With DFT (PBEsol), we obtain for Ag3AlGa2Se6 (C2) a volume of 24.2 Å³ per atom. With DFT (PBEsol), we obtain for Cs2Na2Mg4Sb3As (I4mm) a volume of 32.1 Å³ per atom. With HSE06 hybrid DFT, we obtain for Li2PbSe2 (P-3m1) a volume of 22.7 Å³ per atom. Calculations on Sc8Li3Mg (Cm) with SevenNet-l3i5 (machine-learned potential) yield a volume of 23.4 Å³ per atom. Calculations on Cd2Zn3Te5 (I-4m2) with r2SCAN+rVV10 yield a volume of 30.6 Å³ per atom. Calculations on MnMoS4 (P2/m) with r2SCAN+rVV10 yield a volume of 19.1 Å³ per atom. Calculations on Si5GeSn4 (I-4m2) (at p = 8 GPa) with DFT-LDA yield a volume of 22.6 Å³ per atom. With WC, we obtain for MgZr3 (P-6m2) a volume of 22.5 Å³ per atom.